DFT results

- NiAs-type IrSn: LAK (remark: not checked against measurements) ballistic conductance per unit area across the (0001) plane 0.611 ×10¹⁵ S/m², ballistic conductance per unit area across the (10-10) plane 0.726 ×10¹⁵ S/m², ballistic conductance per unit area across the (11-20) plane 0.714 ×10¹⁵ S/m², ballistic conductance per unit area across the (10-11) plane 0.685 ×10¹⁵ S/m², ⟨G/A⟩ in the ballistic limit, averaged over all plane normals 0.673 ×10¹⁵ S/m²
- free-electron attachment to vapor-phase GeH2(OH2) releasing one hydrogen atom and leaving GeH(OH2)⁻ as a loosely bound adduct of its fragments: B2GP-PLYP-D3(BJ)//ωB97X-D3(BJ) (remark: not checked against measurements) thermochemical threshold Eth(0 K) 1.85 eV